DFT results

ωB97M-V//ωB97X-D3(BJ) gives the gas-phase ligand exchange SiH3N(CH3)2 + Al(N(CH3)2)3 → SiH2(N(CH3)2)2 + AlH(N(CH3)2)2 (remark: not checked against measurements; the saddle lies below the separated products; a lower saddle may exist) an activation enthalpy at 298 K (from separated reactants, singlet path) of -7.5 kJ/mol.